We ran TM on Ti₂AlC in R-3m, rhombohedral and found that its N(E) within ~0.2 eV of E_F is 0.353 states/eV per atom, its Fermi velocity averaged over the Fermi surface is 3.928 10⁵ m/s, its Drude ħω_p (rms average over x, y and z) is 3.601 eV, its in-plane Drude plasma frequency is 4.191 eV, its unscreened plasma frequency along c is 1.945 eV and its direction-averaged ρλ is 17.65 10⁻¹⁶ Ω m².
We ran r2SCAN meta-GGA on Mo₂Ru₃Ni in P-6m2, hexagonal and found that its N(E) within ~0.2 eV of E_F is 0.975 states/eV per atom, its spin polarisation near the Fermi level is -15.71 % and its largest local spin magnetic moment μ_spin is 0.642 μ_B.
We ran r²SCAN+SOC on Sn₂GeSiAs₄ in I-42m, tetragonal and found that its N(E) within ~0.2 eV of E_F is 0.360 states/eV per atom.
We ran HSE06 hybrid DFT on Ca2Ir in Fm-3m and found that its N(E) within ~0.2 eV of E_F is 0.670 states/eV per atom and its Fermi velocity averaged over the Fermi surface is 4.820 10⁵ m/s.